Within r2SCAN+rVV10//rev-vdW-DF2, H2 on Mo(321) (remark: the same calculation in rev-vdW-DF2 missed its lab check on binding energies) is found to have a Gibbs free energy change on adsorption (harmonic) at 200 °C and 10 Pa of 0.39 eV, a Gibbs free energy change on adsorption (harmonic) at 300 °C and 10 Pa of 0.59 eV and a Gibbs free energy change on adsorption (harmonic) at 400 °C and 10 Pa of 0.78 eV.

Si2H6 on the Mo/Si-terminated (110) surface of tetragonal MoSi2 was studied in r2SCAN+rVV10//rev-vdW-DF2 (remark: the same calculation in rev-vdW-DF2 missed its lab check on binding energies; an adsorbate has partly split), where its Gibbs free energy change on adsorption (harmonic) at 200 °C and 10 Pa equals -1.04 eV, its Gibbs free energy change on adsorption (harmonic) at 300 °C and 10 Pa equals -0.78 eV and its Gibbs free energy change on adsorption (harmonic) at 400 °C and 10 Pa equals -0.52 eV.